Computed values

## InGaAs2 (P3m1), neutral As-on-In antisite (site 2 of 2), 32-atom cell, from the pure elements
LDA results
remark: doubtful: it includes the strain energy of another functional's geometry
ΔEf: 1.46 eV

## zinc blende ZnS (F-43m), neutral Zn interstitial, 32-atom cell, Zn-rich
PBE results
remark: doubtful: it includes the strain energy of another functional's geometry
ΔEf: 4.66 eV